ZnCdSeTe (P3m1, trigonal) was studied in PBEsol, where its formation energy from the elements equals -0.4 eV atom⁻¹. Re3MoS4Te4 (R3m, rhombohedral) was studied in PBE, where its formation energy from the elements equals -0.4 eV atom⁻¹. yttrium monoaluminate (R32, rhombohedral) was studied in LDA (remark: doubtful: it includes the strain energy of another functional's geometry), where its formation energy from the elements equals -3.5 eV atom⁻¹. When YAlO3 (perovskite, Pnma) is measured, the formation enthalpy is -1813.4 kJ/mol (298 K). Within PBEsol, Pb5CdS6 (C2/m) is found to have a formation energy from the elements of -0.5 eV atom⁻¹.